First-principles data

| compound | space group | system | method | remark | result |
|---|---|---|---|---|---|
| gas-phase dissociative electron attachment e⁻ + SnMeF2 → SnF2 + CH3⁻ | - | - | B2GP-PLYP-D3(BJ)//ωB97X-D3(BJ) | not checked against measurements | thermochemical threshold energy at 0 K 0.72 eV |
| diamond cubic Si | #227 | Ta interstitial, N↑ − N↓ equivalent to 1 μB at q = 0 and 0 μB at q = -1 | DD-r²SCAN | such values missed their lab check | emission width at 0 K (electron capture at charge 0) 0.09 eV; emission width at 0 K (hole capture at charge -1) 0.11 eV |